Calculations on H2O adsorbed on a full inhibitor layer of butyl(dimethylamino)dimethylsilane (bound by SiMe2(nBu)(NMe2) → SiC8H20N* + ½ H2; 2.0 per nm²) on bare W(110) (1.48 nm² cell) with r2SCAN+rVV10 yield a shortest H–H distance between the molecule and the surface of 2.02 angstrom and a Bader charge of the adsorbate of -0.05 e.